Computed values

Formula  System  Theory  Remark  Segregation energy from a substitutional site in bulk TiSi2 (negative if bound) (most stable site) [eV]
Al-for-Ti substitution at the (131) twin interface in TiSi2 with the C54 structure  boundary solute density of one atom per 0.73 nm², a, b and c assigned from shortest to longest axis  GGA-PBEsol  not checked against measurements  -0.61